Task: estimate the r2SCAN+rVV10 result for the reaction MoO2Br* + H2 → MoHO2* + HBr on amorphous TiO2 (4.1 OH per nm²) that has undergone O-H* + MoO2Br2 → O-MoO2Br* + HBr (1.46 nm² surface unit cell) (remark: one patch of a glass that a learned potential made; the precursor's own reaction is doubtful).
Answer: d_TS(H–Br) of the bond formed in the reaction 1.82 Å, d_TS(Mo–H) of the bond formed in the reaction 1.88 Å, interatomic H–H distance at the TS for a bond that breaks 0.93 Å, d_TS(Mo–Br) of the bond cleaved in the reaction 3.07 Å, lower bound for the imaginary normal-mode frequency of the first-order saddle point 196 1/cm and zero-point vibrational energy (ZPVE) correction to the transition-state energy vs separated reactants 0.11 eV